Sc2Co3Si (P63/mmc) by r2SCAN -> bulk modulus K 168 GPa
Cs₃Ag₃As₂ (No. 166) by PBEsol -> CBM effective mass 0.39 mₑ
BaMoSe₃ (No. 194) by HSE06 -> total magnetic moment per atom 0.32 μB per atom
SrCu2GeSb2 (P-3m1), +2% biaxial strain in the (0001) plane, other dimensions held by optB88-vdW -> near-Fermi-level density of states (DOS, window half-width ≈ 0.2 eV) 0.133 states/eV per atom